With HSE06, we obtain for ordered K₀.₇₅Na₀.₂₅F [R3̄m, #166] a computed smallest valence-to-conduction band separation at the same k-point of 8.13 eV.

With Boltzmann equation in PET-MAD (on a structure that the potential relaxed and DFT didn't), we obtain for Fe1 S1 Te1 [P2₁3, #198] (temperature: 300, grain: 50) an average lattice thermal conductivity at 300 K from the Boltzmann transport equation with a machine-learned potential of 10.30 W/(m K), a BTE-calculated κ_latt in the direction of easiest heat flow at 300 K (ML interatomic potential) of 10.30 W/(m K), a min. principal κ_L (300 K, BTE, MLIP) of 10.3 W/(m K), a κ_L,max/κ_L,min at 300 K (MLIP, BTE) of 1.00, a Tr(κ_L)/3 of the isotope-pure crystal at 300 K from the phonon Boltzmann equation with an ML interatomic potential of 10.60 W/(m K) and a MLIP-BTE average phonon linewidth normalized by frequency at 300 K of 0.5 %.

With r²SCAN, we obtain for KMn2AsS [I4mm] a m_h* along the heaviest direction of 40.25 mₑ, a VB1–VB2 splitting at the VBM of 0.86 eV, a smallest vertical gap to the next band up among states near the conduction band edge of 0.04 eV and a minimum VB1–VB2 splitting over states near the VBM of 0.58 eV.

With r²SCAN, we obtain for Br1 Cl1 S2 Sc2 [Pmm2, #25] a peak thermoelectric power factor (PF) for electrons along the most favorable axis at 600 K with a constant relaxation time of 10 fs of 94.6 μW/(cm K²), a (S²σ)_max for hole doping along the highest-PF axis (CRTA, τ = 10 fs, T = 600 K) of 24.0 μW/(cm K²), a m*_cond (n-type, n = 10²¹ cm⁻³, T = 600 K) of 1.86 mₑ, a hole conductivity effective mass at p = 10²¹ cm⁻³ and 600 K of 1.27 mₑ, an electron complexity factor at 600 K and n = 10²¹ cm⁻³ of 3.6 and a p-type Fermi surface complexity factor N_v*K* (10²¹ cm⁻³, 600 K) of 1.0.

Calculations on As1 P1 Ru1 [P2/m, #10] with r2SCAN+rVV10 yield a volume per atom of 15.6 Å³ per atom.

Calculations on Al1 B4 Ti3 [P6̄m2, #187] with r²SCAN yield a net magnetization of 0.00 Bohr magnetons per atom.

Calculations on Ac2 Al1 O6 Sc1 [Fm3̄m, #225] with r2SCAN, of the electrons alone, at long wavelengths yield a Δn of 0.000 and a refractive index of 2.110.

Calculations on bismuth tantalate (BiTaO₄) [P2/c, #13] with r2SCAN, averaged at 300 K yield an average hole effective mass of 0.90 mₑ.